Computed values

Within a mean-field microkinetic model on rev-vdW-DF2 (worse than guessing on published processes), thermal atomic layer deposition of Ru on Ru(10-11) using Ru(EtCp)2 and O2 (doses: 10 Pa for 2 s then 100 Pa for 10 s, with 5 s purges) (remark: this model missed its lab check; the model has no sink for the precursor's carbon, so any that stays limits growth; saturation is unsure, as dense layers rebuild the surface; no growth of Ru, with solid RuO2 favoured; that may be false, as this functional puts deposition too far uphill) is found to have a net number of Ru atoms deposited per unit area per cycle at 100 °C of 0.00 atoms/nm².